Simulation summary

monoclinic ordered GeTe0.5S0.5Se (No. 4) | DFT-LDA (remark: doubtful: it includes the strain energy of another functional's geometry) | GeSSe–GeTeSe mixing energy (P21/c endmembers as reference): 12.03 meV per atom